Computed values

monoclinic HfO2 (space group P21/c), S on O's site next to Ta on Hf's site, in its lowest form at each charge / HSE (remark: the supercell may bias an open shell's anisotropy; not checked against measurements) / formation energy change ΔE_form at the VBM for defect charge -1 and a -1.5% hydrostatic change in cell volume 93 meV / formation energy change ΔE_form at the VBM for defect charge -1 and a +1.5% hydrostatic change in cell volume -98 meV / change in defect formation energy at -2% biaxial strain in the (001) plane for charge state -1, with the Fermi level at the VBM 624 meV / change in defect formation energy at +2% biaxial strain in the (001) plane for charge state -1, with the Fermi level at the VBM -564 meV / formation energy change ΔE_form at the VBM for defect charge -1 (uniaxial stress ∥ [100], -1% strain) 65 meV / formation energy change ΔE_form at the VBM for defect charge -1 (uniaxial stress ∥ [100], +1% strain) -71 meV